Calculated properties

At the DFT (r2SCAN) level, Sc2CoRh5B2 in P4/mbm shows a nearest-neighbour bond length d(Rh–B) of 2.17 angstrom, a nearest-neighbour bond length d(Co–Rh) of 2.60 angstrom and a nearest-neighbour bond length d(Sc–B) of 2.60 angstrom.
At the r2SCAN+rVV10 level, SrBiSe2F in P4/nmm, #129 shows a mass per unit volume of 6.32 g cm⁻³.
According to DFT (r2SCAN), Bi6WO12 in R-3, #148 has an electron density-of-states effective mass of 2.8 m_0, an effective density of states in the conduction band at 300 K of 1.2e+20 cm⁻³, an energy separation between the two lowest conduction bands of 0.17 eV, a m_h* of 1.2 m_0, a m*_DOS,h of 2.4 m_0 and a N_v at 300 K of 9.3e+19 cm⁻³.
According to DFT (r2SCAN), Ag8SeF6 in R-3, #148 (remark: elastically unstable) has a mass per unit volume of 7.15 g cm⁻³.
At the r2SCAN + SOC level, C6HCl6N in Pbcm shows a spin splitting of the valence band of 0.00 meV, a valence-band spin-splitting constant of 0.00 eV Å, an energy separation of the spin-split conduction bands of 0.00 meV and a spin-splitting coefficient α for conduction electrons of 0.00 eV Å.
According to DFT (r2SCAN), MnAlPa2O8 in C2/m, #12 has an electric field gradient V_zz at Mn of 6.46 ×10²¹ V/m², a quadrupole asymmetry parameter for manganese of 0.58, a Mn NQCC (absolute value) of 51.5 MHz, a highest Mn NQR frequency of 14.6 MHz, an electric field gradient V_zz at Al of 5.69 ×10²¹ V/m² and a quadrupole asymmetry parameter for aluminum of 0.04.
According to DFT (r2SCAN), CaY2GaN in P4/mmm, #123 has a bulk modulus of 83 GPa.
According to DFT (r2SCAN), UWB4 in Pbam, #55 has a theoretical band gap with SOC of 0.00 eV.
According to DFT (r2SCAN), ordered Ba0.5Sr0.5RhSn in P4mm, #99 has a ΔH_f of -0.66 eV/atom.
At the r2SCAN+rVV10 level, C7H5NO5 in P-1, #2 shows a modulus of rigidity of 8.1 GPa, a Young's modulus of 21.3 GPa, a Poisson ratio of 0.31, a mass per unit volume of 1.79 g cm⁻³, a hydrostatic bulk modulus of 15.8 GPa and an elastic anisotropy (universal index) of 16.
According to DFT (r2SCAN), Ti2NbSi in Cmcm, #63 has an interband ε_2 at 3 eV of 17 and an interband ε_2 at 5 eV of 8.3.
According to r2SCAN+U+rVV10, Mn5VCl12 in C2/m has a conduction-band effective mass of 1.70 m_0.
According to hybrid DFT (HSE06), ZnScF5 in C2/c has a theoretical VBM–CBM gap of 8.00 eV.
According to r2SCAN+U+rVV10, Rb2VI2Cl4 in I4/mmm, #139 has an on-site magnetic moment m_V of 1.02 μ_B.
According to r2SCAN + SOC, ordered Rb0.5K0.5HCl2 in I422, #97 has a spin splitting of the valence band of 1 meV and an energy separation of the spin-split conduction bands of 0.00 meV.
In the lab, TiN (Fm-3m) shows a plasma energy of 7 eV. At the DFT (r2SCAN) level, rock-salt TiN in Fm-3m shows a ħω_p of 7.86 eV, an RMS Fermi velocity of 7.40 ×10⁵ m/s and a ρ_0 × λ of 5.99 ×10⁻¹⁶ Ω m².